DFT results

At the r2SCAN+D3(BJ)-ATM level, Ca₂Y₂AgAuTe₆ (space group Amm2, No. 38) shows an atomic volume of 29.1 Å^3/atom.